Computed values

| formula | case | functional | remark | O 1s core-electron binding energy (CEBE) from the adsorbate-free substrate's vacuum level on a scale anchored to one measured line [eV] | O 1s chemical shift referenced to the substrate's own O 1s line [eV] |
|---|---|---|---|---|---|
| (101) surface of α-cristobalite SiO2 with Si-CH3 groups at a coverage of 4.9 nm⁻² | O atom (in O2; bonded to O, and to C of the surface) of reacted O2 (turned into CH3O2 (with CH3 from the slab, on Si)), at a coverage of 0.61/nm² | PBEsol ΔSCF on r2SCAN+rVV10 geometries | its lab check passed, but had no case like this; other products may be lower; less sure, as electrons probably drifted into a level that the hole pulls down | 538.87 | 2.07 |
| OH-terminated m-HfO2(-111) (terminal OH: 2.3 nm⁻², bridging OH: 2.3 nm⁻²) | O atom (in C5H13O2Si; bonded to C and Si, and to Hf of the surface; one of 2 alike) of the adsorbed product of the step O-H* + Si(nPr)(OMe)3 → O-Si(nPr)(OMe)2* + MeOH, at a coverage of 0.76/nm² | HSE06 ΔSCF on r2SCAN+rVV10 geometries | its lab check passed, but had no case like this; the product may have lower forms | 537.32 | 2.13 |
| bare α-Al2O3(0001) | surface O atom (bonded to 3 Al, and to Hf of the adsorbate; level with the adsorbate-free surface's top heavy atom; one of 3 alike) beside intact adsorbed HfI4, coverage 0.73 per nm² | PBEsol ΔSCF on r2SCAN+rVV10 geometries | its lab check passed, but had no case like this; at best metastable, as a reacted form is lower | 536.41 | 0.95 |
| amorphous InGaZnO4 with 6.9 OH per nm² | O atom (bonded to C, and to Ga of the surface) of intact adsorbed HCOOH, coverage 0.86 per nm² | PBEsol ΔSCF on r2SCAN+rVV10 geometries | its lab check passed, but had no case like this; one small patch, and a learned potential made the glass; the surface is metastable, as it has a lower form | 537.25 | 2.60 |